Simulation summary

Task: estimate the r2SCAN+rVV10 result for the reaction Sn* + F* + HNMe2(g) → Sn(NMe2)* + HF(g) at a top Sn atom (originally bonded to 5 O and 1 F) on fluorine-terminated rutile SnO₂(110) at 9.3 F nm⁻² (1.29 nm² surface cell) (remark: not checked against measurements; a ligand is more a radical than an anion; electrons also move or pair; its electronic state is in doubt; sensitive to the slab's thickness).
Answer: ligand uptake energy (negative = exothermic) -0.14 eV

Q: What does rev-vdW-DF2//r2SCAN+rVV10 give for the reaction Zn(Me2amd)* + F* + H(Me2amd)(g) → Zn(Me2amd)2* + HF(g) (Me2amd = N,N'-dimethylacetamidinate) at the added Zn atom (originally bonded to 5 F) on ZnF2(110) with one added ZnF2 unit (1.65 nm² cell) (remark: not checked against measurements)?
A: The ligand uptake energy (negative = exothermic) is -0.36 eV.

Q: What does HSE06-D3(BJ)//r2SCAN+rVV10 give for the reaction Hf(acac)* + F* + Sn(acac)2(g) → Hf(acac)2* + SnF(acac)(g) at a top Hf atom (originally bonded to 6 F; already out on the surface, 6.3 Å from its lattice site) on m-HfO₂(1̄11) fluorinated to 18.3 F per nm² (reconstructed surface, 1.31 nm² cell) (remark: not checked against measurements; the surface has many rebuilt forms, and lower ones may exist; the surface is metastable, as it has a lower form)?
A: The ligand uptake energy (negative = exothermic) is -1.05 eV.

Q: What does rev-vdW-DF2//r2SCAN+rVV10 give for the reaction Al(HCOO)* + F* + HCOOH(g) → Al(HCOO)2* + HF(g) at a top Al atom (originally bonded to 3 F and 3 O) on fluorinated α-Al2O3(0001), with 10.2 F per nm² (in a rebuilt form of the surface, 1.37 nm² cell) (remark: not checked against measurements; the surface has many rebuilt forms, and lower ones may exist)?
A: The ligand uptake energy (negative = exothermic) is -0.22 eV.

Q: What does rev-vdW-DF2//r2SCAN+rVV10 give for the reaction Hf(OH)* + F* + H2O(g) → Hf(OH)2* + HF(g) at a top Hf atom (originally bonded to 6 F) on HfF4(100) (1.52 nm² cell) (remark: not checked against measurements)?
A: The ligand uptake energy (negative = exothermic) is 0.27 eV.

Task: estimate the rev-vdW-DF2//r2SCAN+rVV10 result for the reaction Al(CH3)* + F* + Al(CH3)3(g) → Al(CH3)2* + AlF(CH3)2(g) at a top Al atom (originally bonded to 6 F) on sixfold-coordinated site on the α-AlF₃ (011̄2) surface (1.92 nm² surface cell) (remark: not checked against measurements).
Answer: ligand uptake energy (negative = exothermic) 0.84 eV

Task: estimate the rev-vdW-DF2//r2SCAN+rVV10 result for the reaction NiH* + F* + SiH4(g) → NiH2* + SiH3F(g) at a top Ni atom (originally bonded to 5 F) on NiF2(110) (1.20 nm² cell) (remark: not checked against measurements; its electronic state is in doubt).
Answer: ligand uptake energy (negative = exothermic) -0.29 eV

Q: What does r2SCAN+rVV10 give for the reaction Sn* + CO(g) → Sn(CO)* at a top Sn atom (originally bonded to 6 F) on SnF4(001) (1.65 nm² cell) (remark: not checked against measurements; a state may be metastable)?
A: The ligand uptake energy (negative = exothermic) is 0.25 eV.

Task: estimate the RPBE//r2SCAN+rVV10 result for the reaction Ti* + CH3COOH(g) → Ti(CH3COO)* + H* (on O) at a top Ti atom (originally bonded to 5 O) on unmodified anatase TiO₂(101) (1.55 nm² surface cell) (remark: not checked against measurements).
Answer: ligand uptake energy (negative = exothermic) -0.25 eV

Q: What does r2SCAN+rVV10 give for the reaction Zr(OCH3)* + F* + Si(CH3)3(OCH3)(g) → Zr(OCH3)2* + SiF(CH3)3(g) at a top Zr atom (originally bonded to 6 F) on amorphous-phase ZrF₄ (1.39 nm² surface cell) (remark: not checked against measurements; one site of one small amorphous model)?
A: The ligand uptake energy (negative = exothermic) is -0.33 eV.

Q: What does r2SCAN+rVV10 give for the reaction Sc* + F* + H(Me2amd)(g) → Sc(Me2amd)* + HF(g) (Me2amd = N,N'-dimethylacetamidinate) at a top Sc atom (originally bonded to 6 F) on ScF₃(100) surface at a six-coordinate site (1.62 nm² surface cell) (remark: not checked against measurements)?
A: The ligand uptake energy (negative = exothermic) is -0.22 eV.

Q: What does HSE06-D3(BJ)//r2SCAN+rVV10 give for the reaction Pd* + N2H4(g) → Pd(N2H4)* at a top Pd atom (originally bonded to 4 Cl) on α-PdCl₂, (110) surface (1.55 nm² surface cell) (remark: not checked against measurements)?
A: The ligand uptake energy (negative = exothermic) is -0.54 eV.